Computed values

## zinc blende GaAs, point defect Pt_{Ga}, charge +1, spin 1, about Cs symmetry, nucleus: Ga with 4 As at 2.44 to 2.47 Å, 4.04 Å from the atom with the most spin, mean of 3 alike
DD-PBE0 on HSE06 geometries results
remark: the ground state is unsure; sensitive to the k-mesh; rough, as it's sensitive to the k-mesh; the isotropic part lacks core polarization
isotropic ⁶⁹Ga hyperfine coupling a: 40.7 MHz
axial ⁶⁹Ga hyperfine coupling b (A∥ = a + 2b): 3.41 MHz

## single layer of SnS-type SnSiSeTe with Si and Te in the upper sublayer and Sn and Se in the lower sublayer, in a form with no polar shift, on the polar form's lattice
HSE06 on r2SCAN+rVV10 geometries results
remark: not checked against measurements
energy relative to the polar form: 170.77 meV per 4-atom cell

## 4H-SiC, Cl_{C}-Be_{Si} complex, 4H polytype, charge 0, spin 1/2, on the hexagonal site of C and the quasi-cubic site of Si, about C1 symmetry, nucleus: Si with 4 C at 1.88 to 1.89 Å and 1 Si at 2.63 Å, 2.63 Å from the atom with the most spin
DD-PBE0 on HSE06 geometries results
remark: rough, as it's sensitive to the k-mesh; the isotropic part lacks core polarization
isotropic ²⁹Si hyperfine coupling a: -39.3 MHz
axial ²⁹Si hyperfine coupling b (A∥ = a + 2b): -1.48 MHz

## subsurface interstitial O under the Al-terminated γ-TiAl(110) surface, indices of the four-atom cell, the most weakly bound atom of an adsorbed layer of 10.2 O atoms/nm² (7 per cell), with the others left on the surface, most stable site up to 2.15 Å deep
rev-vdW-DF2 results
remark: metastable, as a structure with another adatom moved lies lower
largest displacement of a host atom (in the cell, from all its O atoms together): 0.91 Å
strain energy of the host lattice (in the cell, from all its O atoms together): 2.81 eV

## inward diffusion of C at the Sc-terminated ScSi(010) surface, axes c < a < b, 1.7 C atoms/nm², from its most stable site on the surface to that up to 2.15 Å deep
r2SCAN+rVV10 on rescaled rev-vdW-DF2 geometries results
remark: not checked against measurements; run without spin, though it may be magnetic
overall barrier (without zero-point energy): 0.79 eV

## slab of Si(110) whose top-layer atoms are each capped with one H, etch step (*Si)(*SiH)2SiI + HI(g) → (*SiH)2SiI2 + *SiH (HI breaking the Si-Si back bond), 1.25 nm² cell
transition-state theory on r2SCAN+rVV10 results
remark: this method missed its lab check on barriers
log10 of the rate of crossing the barrier in s⁻¹ (from the gas at 1 Torr, per free site, 25 °C): -35.7
log10 of the rate of crossing the barrier in s⁻¹ (from the gas at 1 Torr, per free site, 250 °C): -19.0
log10 of the rate of crossing the barrier in s⁻¹ (from the gas at 1 Torr, per free site, 600 °C): -10.0
log10 of the rate constant of crossing the barrier in s⁻¹ (from the adsorbed state, 25 °C): -29.0
log10 of the rate constant of crossing the barrier in s⁻¹ (from the adsorbed state, 250 °C): -11.2

## Ru_i (intralayer) in free-standing monolayer 2H-WSe2
rev-vdW-DF2 results
remark: the same atoms are lower as another defect; such values missed their lab check
transition level above valence band (+1/0): -0.12 eV
transition level below conduction band (+1/0): 1.72 eV
transition level relative to the vacuum level (+1/0): -5.44 eV
transition level above valence band (0/-1): 1.14 eV
transition level below conduction band (0/-1): 0.46 eV
transition level relative to the vacuum level (0/-1): -4.18 eV

## As vacancy decorated with 2 H near the interface of Al2O3 on an Ga-terminated GaAs(001) substrate, 1.7 Å into the GaAs from interface 1, the upper cation-terminated (001) face of GaAs against Al2O3
DFT-HSE06 results
remark: one site in one model; the defect moves or rebonds away from this site; includes a wider rearrangement of the stack; not checked against measurements
binding energy (positive if bound) relative to 2 separate atoms of interstitial H 8.1 Å into the GaAs (Fermi level at the CBM of GaAs): 3.57 eV

## the reaction chd* → cyclo[CH2CHCHCHCHCH]* + H* on Ru(0001) precovered with 4.9 C2H5 per nm², 1.02 nm² cell, chd: 1,3-cyclohexadiene
optB88-vdW//rev-vdW-DF2 results
remark: the same calculation in rev-vdW-DF2 missed its lab check on clean surfaces' barriers; the layer has a lower arrangement that the search missed; the layer rearranges into a higher form than its reference, and a lower one may exist; the search may have missed a lower arrangement of the layer; any barrier to entering the layer is left out
energy of the transition state relative to the gas-phase reactant: -0.40 eV

## hydroxylated monoclinic HfO2(001), with 7.6 bridging OH per nm², then modified (OH replaced by F: 0.9 per nm²), recoil ejection of F from the surface, kick along the outward normal to the F atom, which has 2 F-Hf bonds to the surface and lies 0.60 Å below the highest atom, 1.06 nm² cell at 0 K, one trajectory after a recoil of 9.518 eV
r2SCAN molecular dynamics results
remark: the fragment may still share charge with the slab where its flight was stopped
force pulling the F back (at 48.25 fs): 0.63 eV/Å
force pulling the F back (at 57.25 fs): 0.32 eV/Å

## interstitial H2 molecule in a-InGaZnO of composition In:Ga:Zn = 3:2:1, mean over sites beside voids
DD-PBE0 results
remark: a learned potential made the glass; not checked against measurements
lowest single-hop barrier (charge 0, H2 moves to another place): 0.91 eV

## amorphous In-Zn oxide (In:Zn = 1:2), In atom (bonded to 6 O; 2.87 Å from the defect) at interstitial H (charge +1; as a hydroxyl; nearest metals Zn at 2.3 Å, In at 2.5 Å, In at 2.6 Å, In at 2.8 Å and In at 2.9 Å)
LAK on r2SCAN geometries results
remark: such values missed their lab check, which had only other elements; a learned potential made the glass
quadrupole coupling C_Q of ¹¹⁵In: 212 MHz